compound & case & theory & remark & result \\
\hline
low quartz (SiO$_2$) & defect pair of germanium replacing silicon and a native oxygen interstitial, in its lowest form at each charge & DD-r2SCAN & not checked against measurements & transition level ε(0/1-) measured from the VBM 5.47 eV; pressure coefficient of the energy separation from the VBM up to the (0/-1) level -19 meV/GPa; shift per unit pressure of the (0/-1) trap depth measured from the conduction band edge, E$_C$ − E$_T$ 148 meV/GPa \\
HfO$_2$(001) (monoclinic, hydroxylated, 7.6 bridging OH/nm²) & band of the Hf-Cl stretch of Cl bonded to Hf (the lower in wavenumber of 2 such; one mode per cell) at the reacting site before the step O-H* + O-HfCl3* → (O)2HfCl2* + HCl (earlier: HfCl4 binds at O-H and loses Cl as HCl; one surface proton had also moved), 1.1 nm² cell & PBEsol & such values missed their lab check in r2SCAN+rVV10; less sure, as it couples to atoms that were held & harmonic vibrational wavenumber ν̃ 306 cm-1 \\